First-principles data

With HISS, we obtain for an O vacancy with added 2 H near the interface of amorphous ZrO2 on amorphous SiO2 (1.2 Å into the amorphous ZrO2 from interface 1) (remark: one site in one model; the passivant doesn't stay bonded at the defect; the defect moves or rebonds away from this site; a nearby site is lower; a lower state of another sort isn't counted; the same calculation in HSE06 missed its lab check) a trap energy E<sub>T</sub> − E<sub>V</sub> for the +4/+2 transition, with respect to the a-ZrO<sub>2</sub> valence band of 3.55 eV. Calculations on O_i near the a-ZrO<sub>2</sub>/a-Al<sub>2</sub>O<sub>3</sub> interface (4.3 Å deep in a-ZrO<sub>2</sub> from interface 1, 1 O + 2 Zr bonded in charge state +2, 3 Zr bonded in charge state -2) with HISS (remark: one site in one model; a metastable level in HSE06; includes a wider rearrangement of the stack; the defect moves or rebonds away from this site; its depth differs with its charge; the same calculation in HSE06 missed its lab check) yield a trap energy E<sub>T</sub> − E<sub>V</sub> for the +2/+1 transition, with respect to the a-ZrO<sub>2</sub> valence band of 1.52 eV.